At the ωB97X-D3(BJ) level, gaseous YMe3⁻ (doublet, anion of: trimethylyttrium) shows a Hirshfeld charge q(Y) of 0.22 e, a Hirshfeld group charge of each methyl ligand of -0.41 e, a Hirshfeld spin population on the Y atom of 0.90 and a Hirshfeld spin population per CH3 ligand of 0.03.
At the ωB97X-D3(BJ) level, gaseous Y(OH)⁺ (doublet, cation of: hydroxoyttrium) shows a Hirshfeld charge q(Y) of 1.17 e, a net Hirshfeld charge of the hydroxide ligand of -0.17 e, a Hirshfeld spin population on the Y atom of 0.98 and a Hirshfeld spin density on the hydroxide ligand of 0.02.
According to ωB97X-D3(BJ), gaseous Y(MeCp)⁻ (doublet, anion of: (methylcyclopentadienyl)yttrium) has a Hirshfeld charge q(Y) of -0.44 e, a Hirshfeld partial charge of the methylcyclopentadienyl (MeCp) ligand of -0.56 e, a Hirshfeld spin population on the Y atom of 0.74 and a Hirshfeld spin population of the methylcyclopentadienyl group of 0.27.
At the ωB97X-D3(BJ) level, gaseous YCl3(NCMe)⁺ (doublet, cation of: (acetonitrile)trichloroyttrium) shows a Hirshfeld charge q(Y) of 0.89 e, a lowest Cl Hirshfeld atomic charge of -0.22 e, a maximum Hirshfeld atomic charge q_max(Cl) of -0.01 e, a Hirshfeld charge on the acetonitrile ligand of 0.36 e, a Hirshfeld spin population on the Y atom of 0.01 and a minimum stockholder (Hirshfeld) spin population at an individual Cl atom of 0.00.